Q: What does r²SCAN+rVV10 give for amorphous Si69Mg31 oxynitride with 64% N (remark: a learned potential made the glass)?
A: The mean Born charge (Mg) is 2.09 e, the mean Born charge (N) is -2.33 e, the mean Born charge (O) is -1.98 e and the mean Born charge (Si) is 3.13 e.

Task: estimate the r²SCAN+rVV10 result for Te62Ga26Ge12 glass (remark: a learned potential made the glass).
Answer: mean Born charge (Ga) 2.30 e, mean Born charge (Ge) 2.09 e and mean Born charge (Te) -1.39 e

Task: estimate the r²SCAN+rVV10 result for amorphous Ti63Nb30Ta7 oxide (remark: a learned potential made the glass).
Answer: mean Born charge (Nb) 6.47 e, mean Born charge (O) -2.64 e, mean Born charge (Ta) 6.79 e and mean Born charge (Ti) 5.39 e

Task: estimate the r²SCAN+rVV10 result for Se58Sb35Ge7 glass (remark: a learned potential made the glass).
Answer: mean Born charge (Ge) 2.45 e, mean Born charge (Sb) 2.79 e and mean Born charge (Se) -1.98 e

Task: estimate the r²SCAN+rVV10 result for ZnO-WO3-Ga2O3 glass (molar ratio 74.2:18.3:7.5) (remark: a learned potential made the glass).
Answer: mean Born charge (Ga) 2.91 e, mean Born charge (O) -1.97 e, mean Born charge (W) 5.09 e and mean Born charge (Zn) 2.19 e

Q: What does r²SCAN+rVV10 give for ZnO/GeO2-doped SnO2 glass (13 mol% ZnO and 11 mol% GeO2) (remark: a learned potential made the glass)?
A: The mean Born charge (Ge) is 3.73 e, the mean Born charge (O) is -2.05 e, the mean Born charge (Sn) is 4.12 e and the mean Born charge (Zn) is 2.30 e.

Q: What does r²SCAN+rVV10 give for Te30Sb28Se22Si20 glass (remark: a learned potential made the glass)?
A: The mean Born charge (Sb) is 1.33 e, the mean Born charge (Se) is -1.76 e, the mean Born charge (Si) is 1.99 e and the mean Born charge (Te) is -1.30 e.

Task: estimate the r²SCAN+rVV10 result for TiO2-Nb2O5 glass (molar ratio 82.4:17.6) (remark: a learned potential made the glass).
Answer: mean Born charge (Nb) 6.39 e, mean Born charge (O) -2.61 e and mean Born charge (Ti) 5.34 e

Q: What does r²SCAN+rVV10 give for Si0.71Y0.2La0.09O1.09N0.51 glass (remark: a learned potential made the glass)?
A: The mean Born charge (La) is 3.97 e, the mean Born charge (N) is -2.33 e, the mean Born charge (O) is -1.99 e, the mean Born charge (Si) is 3.19 e and the mean Born charge (Y) is 3.74 e.

Q: What does r²SCAN+rVV10 give for Ga2O3-GeO2-WO3 glass (molar ratio 34.2:38.9:26.8) (remark: a learned potential made the glass; the cells have voids)?
A: The mean Born charge (Ga) is 3.08 e, the mean Born charge (Ge) is 3.40 e, the mean Born charge (O) is -1.80 e and the mean Born charge (W) is 4.77 e.

Task: estimate the r²SCAN+rVV10 result for Ta2O5-BaO glass (molar ratio 47.1:52.9) (remark: a learned potential made the glass).
Answer: mean Born charge (Ba) 2.85 e, mean Born charge (O) -2.24 e and mean Born charge (Ta) 5.27 e

Task: estimate the r²SCAN+rVV10 result for Si0.88Ca0.12O0.73N0.76 glass (remark: a learned potential made the glass).
Answer: mean Born charge (Ca) 2.41 e, mean Born charge (N) -2.21 e, mean Born charge (O) -1.88 e and mean Born charge (Si) 3.16 e